Computed values

According to r2SCAN, TiPtSiGe in Pmn2$_{1}$ (+2% uniaxial strain along [100]) has a strain energy of 2.599 meV/atom and a uniaxial normal stress (compression negative) of 2.709 GPa.

At the rigid-ion Morse (force field) level, strontium titanium tin oxide (Sr$_{2}$TiSnO$_{6}$) in P4/mmm (+1% uniaxial strain along [100]) shows a strain energy of 0.978 meV/atom and a uniaxial normal stress (compression negative) of 2.429 GPa.

According to MACE-MPA-0 (machine-learned potential), Lu$_{2}$Si$_{2}$O$_{7}$ in Fd$\bar{3}$m (+1% uniaxial strain along [110]) has a strain energy of 0.855 meV/atom and a uniaxial normal stress (compression negative) of 2.745 GPa.

According to CHGNet 0.3.0+D3(BJ) (machine-learned potential), ε-InSe in P-6m2 (-2% biaxial strain in the (0001) plane) has a strain energy of 2.058 meV/atom and an average of the two in-plane principal stresses (tension taken as positive) of -0.628 GPa.

According to PET-OMat-S (machine-learned potential), InGaAl2N4 in P-42m (+2% uniaxial strain along [100], other dimensions held) has a strain energy of 3.797 meV/atom and a uniaxial normal stress (compression negative) of 4.912 GPa.

According to PBEsol, GeSi2O6 in C222 (-2% biaxial strain in the (100) plane) has a strain energy of 6.140 meV/atom and an average of the two in-plane principal stresses (tension taken as positive) of -3.152 GPa.

At the PET-MAD-S 1.6 (machine-learned potential) level, rutile SnO$_{2}$ (+0.5% biaxial strain in the (001) plane) shows a strain energy of 0.591 meV/atom and an average of the two in-plane principal stresses (tension taken as positive) of 1.553 GPa.

According to PBEsol, gallium aluminum antimonide (Ga$_{3}$AlSb$_{4}$) in Pmm2 (+0.75% uniaxial strain along [010]) has a strain energy of 0.348 meV/atom and a uniaxial normal stress (compression negative) of 0.573 GPa.

At the PET-OMAD-S+D3(BJ) (machine-learned potential) level, MoSTe in R3m (+3% biaxial strain in the (0001) plane, other dimensions held) shows a strain energy of 26.01 meV/atom and an average of the two in-plane principal stresses (tension taken as positive) of 6.768 GPa.

At the PET-MAD-S 1.6 (machine-learned potential) level, a sheet of ZnHgBr4 (+3.6% biaxial strain in its plane) shows a strain energy of 15.47 meV/atom and an average in-plane stress σ$_{2D}$ (+ tensile, − compressive) of 1.444 N/m.

According to PET-MAD-S 1.6 (machine-learned potential), Ga$_{3}$NPAs in Cm (-2% biaxial strain in the (001) plane) has a strain energy of 8.064 meV/atom and an average of the two in-plane principal stresses (tension taken as positive) of -3.756 GPa.

At the SevenNet-0 (machine-learned potential) level, rhombohedral SrHfNi₂Sb₂ in R3m, No. 160 (ε = +2% along [1-100], all other strain components zero) shows a strain energy of 3.327 meV/atom and a uniaxial normal stress (compression negative) of 2.233 GPa.